First-principles data

With r2SCAN+U shifted to the HSE06 gap, we obtain for CdCo4O8 in C2/m a refractive index at 589 nm (nearly perpendicular to the ab plane) of 2.35, a refractive index at 589 nm (along b) of 2.84 and a refractive index at 589 nm (at 4° from a) of 2.91.